Calculated properties

formula & symmetry & case & theory & remark & result & observed \\
\hline
ordered NiGe$_{0.5}$Si$_{0.5}$ & P2$_1$/m, No. 11 & Fe interstitial & r²SCAN & with one Ni atom pushed out of its site & partial atomic volume of a single added Fe atom 12.5 Å3 & - \\
C2S2F4 & Pbca & Sb on S's site & the study of a defect (r2SCAN+rVV10, along one configuration coordinate) & relaxed again to a volume 10% smaller than its try's & full width at half maximum of the defect emission at 300 K 0.41 eV; Huang-Rhys factor of the defect 6.8 & - \\
V$_6$O$_{13}$ & C2, No. 5 & - & HSE & - & calculated smallest valence-to-conduction band separation at the same k-point 2.11 eV; ρ$_{calc}$ 3.92 g cm⁻³; E$_{compound}$ − E$_{competing}$ phases 16 meV per atom & V6O13 (C2/m): density 3.92 g/cm³ \\
antifluorite Mg$_2$Ge & Fm-3m, No. 225 & - & r2SCAN+rVV10 & - & ρ$_{calc}$ 3.14 g cm⁻³; E$_{compound}$ − E$_{competing}$ phases -94 meV per atom; cohesive energy 2.91 eV/atom & density 3.09 g/cm³ (cubic) \\
Pd$_2$AgSe$_3$ & P-3m1, No. 164 & - & r2SCAN+rVV10 & - & ρ$_{calc}$ 7.70 g cm⁻³; E$_{compound}$ − E$_{competing}$ phases 5 meV per atom; cohesive energy 3.67 eV/atom & - \\
Ti$_4$LiN$_5$ & I4/m, No. 87 & - & r2SCAN, from the Fermi surface & - & directionally averaged Drude plasma energy 4.67 eV & - \\
PtPbBr$_6$ & C2/c, No. 15 & - & r2SCAN+rVV10 & - & volume per atom 29.6 A^3/atom & - \\
Mo$_7$Sc$_{16}$AgO$_{48}$ & Fmmm, No. 69 & - & r²SCAN & - & ρ$_{calc}$ 4.46 g cm⁻³; E$_{compound}$ − E$_{competing}$ phases 95 meV per atom; cohesive energy 6.27 eV/atom; DOS at E$_F$ 0.12 per eV per atom & - \\